First-principles data

According to r2SCAN + spin-orbit coupling, Se₆TiZr₂ [C2/m, #12] (remark: The undoped crystal's own electrons and holes change the coefficient by 10 μV/K or more up to 10¹⁹ per cm³ at 300 K, up to 10²⁰ at 600 K and up to 10²⁰ at 900 K, and the second set's often at heavier doping and lower temperature too. Those values hang on the gap, and on giving electrons and holes the same relaxation time. r2SCAN usually makes a gap too narrow. HSE06 gives these bands a gap of 0.47 eV) has a σ/τ (no doping, third principal direction, T = 300 K) of 0.12 ×10¹⁸ per Ω m s, a σ/τ (no doping, third principal direction, T = 600 K) of 1.5 ×10¹⁸ per Ω m s and a σ/τ (no doping, third principal direction, T = 900 K) of 4.3 ×10¹⁸ per Ω m s. According to HSE06 + spin-orbit coupling, CaMoN₃ [C2/m, #12] has an electrical conductivity per relaxation time σ/τ of the undoped material at 900 K of 0.00059 ×10¹⁸ per Ω m s.